## thermal ALD of nickel on Ni(111) from bis(ethylcyclopentadienyl)nickel(II), then H2O2, doses: 10 Pa for 2 s then 100 Pa for 10 s, with 5 s purges
a mean-field microkinetic model on optB88-vdW//rev-vdW-DF2 (worse than guessing on published processes) results
remark: this model missed its lab check; the model has no sink for the precursor's carbon, so any that stays limits growth; no growth of Ni, with solid C favoured; that may be false, as this functional puts deposition too far uphill
net Ni deposition per ALD cycle at 100 °C: 0.00 atoms/nm²

## hexagonal tantalum nitride (TaN) [P-6m2], interstitial chromium (Cr_i)
RPBE on r2SCAN geometries results
remark: not checked against measurements
solution energy of Cr relative to bulk Cr: 8.35 eV

## TaB2 [P6/mmm], Nb migration by the vacancy mechanism, on Ta's site, paired with a vacancy of Ta
optB86b-vdW on r2SCAN geometries results
remark: not checked against measurements
Eb(solute–vacancy), with Eb > 0 for attraction: -0.01 eV

## bcc Ta, sulfur on a lattice site (STa)
RPBE results
remark: the same calculation in PBEsol missed its lab check
trace of the relaxation volume tensor: -0.5 Å3
min. slope of formation energy vs. (110) in-plane biaxial tensile strain across orientational variants of the defect: -6 meV/%
largest (most positive or least negative) strain derivative of the formation energy among defect orientations, (110) biaxial tension: 11 meV/%
lowest slope of formation energy vs. tensile strain among defect orientations, uniaxial stress along [100]: -15 meV/%
maximum ∂E_form/∂ε over orientations, uniaxial tension along [100] with lateral relaxation: 9 meV/%

## B–N bond cleavage in B(NH2)2–NHB(NH2)2 (cluster model of BN) by aqueous H3PO4, with 3 extra explicit water molecules and 1 M etchant, via an associative route
ωB97M-V/SMD//B3LYP-D4 results
remark: this method missed its lab check; the change with temperature is unreliable; probably overstates the barrier, as another protonated group would leave first
Gibbs free energy barrier at 80 °C (largest rise from the reactants or any preceding minimum): 49.1 kJ mol⁻¹
base-10 logarithm of the per-bond Eyring rate in s⁻¹ at 80 °C and an etchant concentration of 1 mol L⁻¹: 5.6
Gibbs free energy barrier at 160 °C (largest rise from the reactants or any preceding minimum): 53.9 kJ mol⁻¹
base-10 logarithm of the per-bond Eyring rate in s⁻¹ at 160 °C and an etchant concentration of 1 mol L⁻¹: 6.5

## reactant-side complex (gas-phase protolysis, HfF4 + PH3 → Hf(PH2)F3 + HF), calculated as a singlet
PW6B95-D3(BJ)//ωB97X-D3(BJ) results
remark: not checked against measurements
enthalpy at 298 K with respect to the infinitely separated reactants: -39.5 kJ mol⁻¹

## gaseous CBr, name: bromomethylidyne radical
G0W0@ωB97X-D3(BJ)//ωB97X-D3(BJ) results
remark: not checked against measurements
EB of occupied level 1 (numbered from the HOMO, degenerate levels grouped): 9.1 eV
EB of occupied level 2 (numbered from the HOMO, degenerate levels grouped): 11.8 eV
EB of occupied level 3 (numbered from the HOMO, degenerate levels grouped): 12.5 eV
EB of occupied level 4 (numbered from the HOMO, degenerate levels grouped): 12.5 eV
EB of occupied level 5 (numbered from the HOMO, degenerate levels grouped): 12.9 eV
EB of occupied level 6 (numbered from the HOMO, degenerate levels grouped): 13.4 eV

## amorphous In-Zn-O with In:Zn = 5:1, O atom (bonded to 3 In and 1 Zn at 2.04 to 2.19 Å), non-defective cell, melt-quench realization 4
r2SCAN with semicore states results
remark: such values missed their lab check; a learned potential made the glass
¹⁷O quadrupole coupling constant (C_Q): 2.16 MHz

## Ga7AlAs8 [F-43m], C on As's site, an ordered alloy, on the 16e site with 1 Al + 3 Ga neighbours at a mean 2.45 Å
HSE06 hybrid DFT results
nearest-neighbour C–Al distance, charge state -1: 2.02 Å
off-center distance of the C dopant, charge state -1: 0.03 Å

## bare, unpassivated (111) Cu2O, O atom (bonded to H and C) of intact adsorbed HCOOH, at a coverage of 0.81/nm²
r2SCAN ΔSCF on r2SCAN+rVV10 geometries results
remark: not checked against measurements; another termination may be more stable; the surface is metastable, as it has a lower form; partly dissociated, with a bond stretched by over 18%; includes a rearrangement of the slab; less sure, as electrons probably drifted into a level that the hole pulls down
O 1s core-level shift with respect to the O atom bound to H and C in gaseous HCOOH: -2.85 eV
O 1s final-state shift referenced to the O bonded to C and H in HCOOH(g): -2.53 eV

## zinc and titanium co-doped GaN, hexagonal BN-like polymorph with planarity enforced, 16.7% and 16.7% of cation sites respectively, in-plane cell vectors of the wurtzite phase's (0001) plane scaled by 0% biaxial strain, one special quasi-random Ga32Zn8Ti8N48 cell
r2SCAN+rVV10 results
CN_eff(Ga): 3.1
mean bond length around Ga: 1.857 Å
CN_eff(Zn): 3.1
mean bond length around Zn: 1.911 Å
CN_eff(Ti): 3.7
mean bond length around Ti: 1.900 Å

## intermediate in the aqueous cleavage of the Si-N bond of Si(OSi(OH)3)(OH)2-NHSiH3 (a cluster model of nitride with silica on it) by H2PO4⁻, 3 further explicit waters, etchant at 1 mol/L, associative path; at this point: adduct
ωB97M-V/SMD//B3LYP-D4 results
Si-N Wiberg bond order (bond to the leaving group): 0.40
IAO atomic charge at the Si centre: 1.85 e
q_IAO(leaving N): -0.94 e

## α-cristobalite SiO2(101) surface with 4.9 single silanol groups per nm², C atom (in C10H10O3Y; bonded to H, 2 C and Y; C-C 1.40 Å, C-Y 2.64 Å) of the adsorbed product of the step O-Y(C5H5)2* + O3 → O-Y(C5H5)(C5H5O3)* (earlier: YCp3 binds at O-H and loses Cp as CpH), at a coverage of 0.61/nm²
r2SCAN ΔSCF on r2SCAN+rVV10 geometries results
remark: its lab check passed, but had no case like this; the product may have lower forms
C 1s binding energy (referenced to the vacuum level of the adsorbate-free surface, calibrated to one measured line): 290.29 eV

## AlP [F-43m], interstitial Li at the intrinsic stacking fault on (111), charge +1, relative to its lowest site in the bulk on the polar fault's lower-energy side
HSE06 on r2SCAN geometries (VASP) results
remark: not checked against measurements; uncertain by about 0.005 eV from the potential step across the fault
relative defect energy ΔE at a site with 3 phosphorus and 3 aluminum neighbours, 1.7 Å from the fault mid-plane on the cation-face side: 0.096 eV
E_site (5.1 Å from the fault midplane toward the cation face, neighbors: 4 P): 0.000 eV

## cubic BN [F-43m], interstitial platinum (Pt_i)
r2SCAN with HSE06 band edges results
remark: a lower state may be missing; a further charge may be stable
maximum stable charge state: 2 e

## amorphous In-Zn-O with In:Zn = 2:1, O atom (bonded to 2 In and 2 Zn at 1.97 to 2.27 Å), non-defective cell, melt-quench realization 3
LAK on r2SCAN geometries results
remark: such values missed their lab check; a learned potential made the glass
¹⁷O quadrupole coupling constant (C_Q): 3.66 MHz

## HfO2(001) (monoclinic, aminated, 3.8 bridging NH2 + 3.8 bridging OH per nm²), surface Hf atom (bonded to 5 O and N, and to F of the adsorbate; 1.2 Å below the adsorbate-free surface's top heavy atom; one of 2 alike) beside reacted MoF6 (split into F5Mo (on O) and F (on Hf)), at a coverage of 0.95/nm²
r2SCAN+rVV10 results
remark: the surface is metastable, as it has a lower form; other products may be lower
distance from Hf to its nearest bonded O neighbour: 1.98 Å
max. Hf-O bond distance: 2.25 Å
length of the Hf–N bond: 2.21 Å
hafnium–fluorine bond distance to the adsorbate: 2.15 Å

## Cl on O's site in amorphous In-Ga-Zn oxide (In:Ga:Zn = 1:3:6), at an O site originally bonded to Zn at 1.93 Å, Zn at 1.98 Å, Zn at 2.00 Å, Zn at 2.11 Å
r2SCAN meta-GGA results
remark: a learned potential made the glass; not checked against measurements; one site in one model
Fermi level, counted upwards from the conduction band minimum, at which the ion takes two electrons and parts into a neutral O vacancy and a distant ion (charge +1): 0.73 eV

## SOCl2 adsorbed on Ir(111), with a quarter layer of O in fcc hollows (2×2), coverage 0.98 per nm², intact
rev-vdW-DF2 results
remark: not checked against measurements; at best metastable, as a reacted form is lower in r2SCAN+rVV10
Ead (negative values indicate attraction to the surface): -1.05 eV

## interstitial hydrogen in an amorphous HfO2–amorphous SiO2 dielectric stack between TiN(001) electrodes, O-rich by 1.7 atoms per nm², 8.5 Å from the electrode's outer plane at interface 1 (with the amorphous HfO2) and 3.7 Å from the boundary between the oxides, in the amorphous HfO2, 8.6×10¹³ per cm²
LAK results
remark: one site in one model; the charge is unsure
defect charge q for the Fermi level at that of the electrode: -1 e

## bare W(110) surface, Si atom (bonded to 4 Cl) of intact adsorbed SiCl4, at a coverage of 0.88/nm²
RPBE ΔSCF on r2SCAN+rVV10 geometries results
remark: not checked against measurements; at best metastable, as a reacted form is lower
XPS chemical shift of Si 2p3/2 vs. Si bonded to 4 Cl in SiCl4(g) (adsorbate-free surface work function added): -2.24 eV

## outward F diffusion at PtSi(011) (Si-terminated), cell axes ordered b < a < c, 5.1 atoms/nm² of F (4 per cell), weakest-bound adatom, from the most stable site no deeper than 2.37 Å out to the most stable surface site, remaining adatoms on the surface
r2SCAN+rVV10 on rescaled rev-vdW-DF2 geometries results
remark: not checked against measurements; the saddle leads to a state with a displaced host atom
energy barrier for the entire pathway, neglecting zero-point vibrational energy: 1.77 eV

## Sb substituting for Si at the coincidence interface of Pnma NiSi(010) with Ta-terminated WC-type TaN(0001), substituting for Si 3.0 Å from the interface plane, one solute atom per 1.42 nm², matched at 5:19 surface cells, rotated by 7.4°, TaN strained by 3.5% and -3%
r2SCAN meta-GGA results
remark: not checked against measurements; an idealized interface, with no sites tried inside the TaN
ΔE_seg from a substitutional site in bulk NiSi (negative = attractive): -0.42 eV

## the first intermediate in the aqueous cleavage of the Si-O bond of Si(OSiH3)F2-OSiH3 (a cluster model of SiO2) by F⁻, 6 further explicit waters, etchant at 1 mol/L, associative path; at this point: adduct
ωB97M-V/SMD//B3LYP-D4 results
Si-O Wiberg bond order (bond to the leaving group): 0.67
IAO atomic charge at the Si centre: 1.99 e
q_IAO(leaving O): -1.01 e

## β-Si3N4(0001) with 6.0 NH2 and 6.0 NH per nm², O atom (in C5CrO5; bonded to C; 5.1 Å above the adsorbate-free surface's top heavy atom) of the adsorbed product of the step Cr(CO)6 → Cr(CO)5* + CO, coverage 0.67 per nm²
r2SCAN+rVV10 results
remark: the product may have lower forms
length of the O–C bond: 1.15 Å

## a single Zr adatom at an A step (with a square microfacet) of Ag(111)
transition-state theory on r2SCAN+rVV10 results
remark: this method missed its lab check on barriers; the adatom is metastable, as it's lower once it enters or rearranges the surface; functionals disagree on its spin; the prefactor is assumed, and may be tenfold off; only a scale, as the barrier is under 3 kT
exchange rate per path for step descent at 25 °C: 9.2e+10 s⁻¹
exchange rate per path for step descent at 100 °C: 1.6e+11 s⁻¹
exchange rate per path for step descent at 250 °C: 3.1e+11 s⁻¹
exchange rate per path for step descent at 400 °C: 4.4e+11 s⁻¹

## AgCl(100), reaction Ag(py)* + Cl* → Ag vacancy + AgCl(py)(g) (py = pyridine) at a top Ag atom (originally bonded to 4 Cl), 1.81 nm² cell
HSE06-D3(BJ)//r2SCAN+rVV10 results
remark: not checked against measurements; the whole slab distorted, so it may not be the real surface
desorption energy of the volatile etch product: 2.34 eV

## clean m-WO3(001), etch step SOCl2(g) → 2 Cl (each on 1 W) + SO (on 1 O) (SOCl2 breaking its S-Cl bond), simulation cell with a 1.08 nm² cross-section parallel to the surface
transition-state theory on ωB97M-V//r2SCAN+rVV10 results
remark: not checked against measurements
log10 of the reaction rate per free site (s⁻¹) from the gas at 1 Torr and 25 °C: -2.2
log10 of the reaction rate per free site (s⁻¹) from the gas at 1 Torr and 250 °C: -1.3
log10 of the reaction rate per free site (s⁻¹) from the gas at 1 Torr and 600 °C: -0.6
log10 k (k in s⁻¹) at 25 °C, starting from the adsorbed state: -0.5
log10 k (k in s⁻¹) at 250 °C, starting from the adsorbed state: 4.8
log10 k (k in s⁻¹) at 600 °C, starting from the adsorbed state: 7.6

## As_Ga near the Al2O3/cation-terminated In0.5Ga0.5As(001) interface, d = 3.1 Å into In0.5Ga0.5As, measured from interface 1 (Al2O3 on the upper, cation-terminated (001) face of In0.5Ga0.5As)
r2SCAN meta-GGA results
remark: one site in one model; shallow levels aren't counted
charge state stable throughout the band gap of In0.5Ga0.5As: 1 e

## HCl adsorbed on Si-terminated CoSi2(111) precovered with 9.0 Cl per nm², 1.12 nm² cell
r2SCAN+rVV10//rev-vdW-DF2 results
remark: the same calculation in rev-vdW-DF2 missed its lab check on clean surfaces; the surface itself rearranges; may include a further rebuilding of the surface
adsorption energy, with more negative values meaning stronger binding: -0.20 eV
ΔE_ads relative to the clean surface (positive = weaker adsorption): 0.02 eV

## non-crystalline LaAlO3, reaction Al-O + HCl → Al-Cl + H-O of one molecule with one Al-O bond, 3 typical bonds, averaged
PBE0-D3(BJ) on r2SCAN+rVV10 geometries results
remark: the same calculation in r2SCAN+rVV10 missed its lab check on reaction energies; a learned potential made the glass; the search is unsure in glasses with a metal; many such bonds gave no path; at some sites the attacked bond doesn't fully break; at some sites it includes a lasting rearrangement of the glass
ΔEr with respect to the isolated gas molecule and the empty glass host (exothermic if < 0): 0.63 eV

## Ti36Si24N40 (amorphous), rapidly cooled from the liquid state
DFT (PBEsol) results
remark: not fully relaxed; a learned potential made the glass
typical Si–Si nearest-neighbor distance: 2.40 Å
typical d(Si–nearest Ti): 2.61 Å
typical d(Si–nearest N): 1.80 Å
typical Ti–Ti nearest-neighbor distance: 2.83 Å
typical d(Ti–nearest N): 1.96 Å
typical N–N nearest-neighbor distance: 2.70 Å